First-principles data

According to r²SCAN molecular dynamics, the Sb recoil in antimony(III) telluride (tetradymite, 6 × Te coordination, 140-atom box at 0 K, r2SCAN+rVV10 equilibrium lattice, recoil about 3° off [11-20] and 43° off a bond, impact parameter 0.2 Å to the Sb atom 4.3 Å downstream, one 7.57 eV trajectory) has a PKA kinetic energy at t = 865.28 fs of 0.05 eV.

At the r2SCAN level, N on O's site next to Ti on In's site in bixbyite In2O3 [Ia-3] (in its lowest form at each charge) (remark: not checked against measurements) shows a relaxation volume at charge +2, Fermi level at the top of the valence band of -2.4 Å3, an Ω_rel for q = +2 with EF at the conduction-band minimum of 8.4 Å3, a minimum dE_f/dε over defect orientations for biaxial tensile strain in the (001) plane, q = +2, EF at the VBM of -17 meV/%, a (dE_f/dε_∥)_max over orientations, (001) biaxial strain, tension positive, q = +2, EF = E_VBM of 75 meV/%, a dE_f/dε for uniaxial stress ∥ [110] (ε > 0 in tension, q = +2, EF = E_VBM, min. over orientations) of -20 meV/% and an upper limit over orientations of the formation energy vs. tensile strain slope, uniaxial stress along [110], charge +2, Fermi energy at the valence band edge of 44 meV/%.

At the RPBE//r²SCAN+rVV10 level, a neutral Ca atom on Ga's site in H-covered GaN(000-1) (H on three top atoms in four, 1.05 nm² cell) (remark: r2SCAN+rVV10 missed its lab check; may include the trapping of the dopant's carrier; the polar slab has an unscreened field) shows a segregation energy from the 6th to the 2nd atomic layer, negative if favorable of -0.65 eV.

According to r²SCAN+rVV10//rev-vdW-DF2, Ru(cymene)(chd) adsorbed on Ru(0001) precovered with 7.5 O per nm² (1.59 nm² cell, chd: 1,3-cyclohexadiene, cymene: p-cymene) (remark: the same calculation in rev-vdW-DF2 missed its lab check on clean surfaces; includes a transfer of charge that depends on the cell, and is probably overstated) has an E_ads (negative if bound) of -1.52 eV.

At the RPBE//rev-vdW-DF2 level, the decomposition of NH3* into NH2* and H* over Rh(211) with MeCp preadsorbed at 1.7 × 10¹⁴ cm⁻² (surface cell area 1.78 nm²) (remark: the layer has a lower arrangement that the search missed; any barrier to entering the layer is left out) shows a transition-state energy relative to the gas-phase reactant of 0.82 eV.

At the LAK on r²SCAN geometries level, bulk GaN (P63mc) in which scandium occupies 2.78% of the gallium positions (impurity density 1.2×10²¹ cm⁻³) (without spin-orbit coupling, periodic arrangement of neutral dopant atoms, undoped bulk r2SCAN cell dimensions) (remark: not checked against measurements) shows an average energy above the valence band maximum of the Sc d level in the conduction band of 5.15 eV, a lower edge of the Sc d level in the conduction band relative to the VBM of 4.84 eV, an upper edge of the Sc d level in the conduction band relative to the VBM of 5.57 eV, an electron filling of the scandium d level resonant with the conduction band of 0.0 % and a projection of the conduction-band Sc d level onto the Sc atom of 54 %.

At the LAK on r²SCAN geometries level, Ge (Fd-3m) with Zn on 0.781% of the Ge sites (3.4×10²⁰ cm⁻³) (periodic array of neutral dopants, at the undoped r2SCAN lattice, no spin-orbit coupling, conduction band edge taken at L) (remark: the same calculation in HSE06 missed its lab check; the mass is rough, as the band is strongly mixed) shows a m*h,opt of 0.319 m₀ and a Drude plasma frequency of 1.72 eV.

At the RPBE on rescaled rev-vdW-DF2 geometries level, outward diffusion of S at the ferromagnetic Ni(100) surface (1.8 S atoms/nm², from its most stable site 2.15 to 4.3 Å deep to that on the surface) (remark: not checked against measurements; a host atom moved far off its site; the saddle leads to a state with a displaced host atom) shows a zero-point-exclusive overall barrier height of 0.01 eV.

At the r²SCAN ΔSCF on r²SCAN+rVV10 geometries level, a surface O atom (bonded to 2 Hf, and to Mo of the adsorbate; 0.3 Å below the adsorbate-free surface's top heavy atom) beside intact adsorbed MoF6 on (001) facet of monoclinic-phase HfO2, fluorinated to 7.6 bridging F per nm² (surface coverage 0.95 nm⁻²) (remark: its lab check passed, but had no case like this; one of several forms of this termination; the surface is metastable, as it has a lower form; partly dissociated, with a bond stretched by over 18%; at best metastable, as a reacted form is lower) shows an O 1s core-level binding energy (CLBE, from the surface's pre-adsorption vacuum level, aligned to one measured peak) of 537.91 eV, an O 1s chemical shift referenced to the substrate's own O 1s line of 1.47 eV, an O 1s core-level shift excluding final-state screening, relative to the same line of the substrate of 1.41 eV and a core-hole screening contribution to the O 1s BE shift relative to the substrate signal of 0.06 eV.

At the ωB97M-V/SMD//B3LYP-D4 level, the zirconium silicate model compound SiF3-OZr(OH)3 undergoing neutral Si–O hydrolysis in aqueous medium (+3 explicit H2O, pure H2O, associative) (remark: this method missed its lab check; in ωB97M-V/SMD it lies below a neighboring minimum, so is no barrier from that side; includes the metal's uptake of water; the metal may hold too few waters; forms with a further bridge, which can be much lower, were left out) shows a ΔG(TS4) vs. separated reactants (H transfer, 25 °C) of -26.0 kJ/mol.

At the DD-r²SCAN level, a Be–B defect pair (Be_C–B_C) in cubic carbon [No. 227] (charge-state-specific ground-state geometry) (remark: the pair may not be bound) shows a (−/2−) level relative to the valence band maximum of 3.48 eV, a pressure coefficient of ε(-1/-2) − EV of 0 meV/GPa and a d(EC − ET)/dp, -1/-2 level of 5 meV/GPa.

According to ωB97M-V/C-PCM//B3LYP-D4, the breaking of the zinc–oxygen bond by aqueous HF2⁻ in the Zn(OH)(H2O)2–OZn(OH)(H2O)2 cluster model of indium, gallium, zinc or tin oxide (for example IGZO or ITO) (3 additional explicit waters, etchant concentration 1 mol/L, via initial coordination of the entering group to the metal) (remark: this method missed its lab check; includes the metal's uptake of water; the metal may hold too few waters; forms with a further bridge, which can be much lower, were left out) has a ΔG for forming the first intermediate, with the bond unbroken and a new non-water ligand on the metal, from the separate reactants at 25 °C of -42.0 kJ/mol, a free energy of the second transition state (formation of the Zn–F bond) relative to the isolated reactants at 25 °C of -19.0 kJ/mol, a relative Gibbs energy ΔG of INT2 (bond uncleaved, incoming non-water group bound to the metal, 25 °C, separated reactants as zero) of -46.5 kJ/mol and a Gibbs energy of the third transition state relative to the separated reactants (Zn-O forms and Zn-O breaks, 25 °C) of -6.4 kJ/mol.

At the HSE06 level, an As vacancy with 2 added F near the interface of Al2O3 on Ga-terminated GaAs(001) (distance into GaAs from interface 1: 1.7 Å (upper cation-terminated (001) face of GaAs, Al2O3 overlayer)) (remark: one site in one model; the defect moves or rebonds away from this site; includes a wider rearrangement of the stack; a lower state of another sort isn't counted; not checked against measurements) shows a binding energy (positive if bound) relative to 2 separate atoms of interstitial F 8.4 Å into the GaAs (Fermi level at the VBM of GaAs) of 4.68 eV and a binding energy (positive if bound) relative to 2 separate atoms of interstitial F 8.4 Å into the GaAs (Fermi level at mid-gap of GaAs) of 4.12 eV.

At the r2SCAN level, an O atom (bonded to 1 Ga and 2 Zn; 3.46 Å from the defect) at interstitial H (charge -1; as H on metal; nearest metals Ga at 1.5 Å, Zn at 2.8 Å, Zn at 2.9 Å, Ga at 3.1 Å and Ga at 3.2 Å) in amorphous Ga-Zn mixed oxide with a molar Ga-to-Zn ratio of 1:1 (remark: such values missed their lab check; a learned potential made the glass; usually not the lowest form at this charge) shows a nuclear quadrupole coupling constant C_Q of ¹⁷O of 5.47 MHz and a quadrupole asymmetry parameter η of 0.34.

According to RPBE//rev-vdW-DF2, the reaction NiCp(NO)* → Ni(cyclo[CCHCHCHCH])(NO)* + H* on Ni/Si-terminated NiSi(010) (axes b < a < c) has an intrinsic activation energy of the surface step, from the adsorbed reactant of 1.60 eV and a transition-state energy relative to the gas-phase reactant of 0.28 eV.

At the RPBE level, Ti diffusion along the Σ11 (113)[1-10] symmetric tilt grain boundary in bcc Mo (remark: the same calculation in r2SCAN missed its lab check) shows an energy of the segregated solute minus that at its most stable site in bulk Mo of -0.27 eV.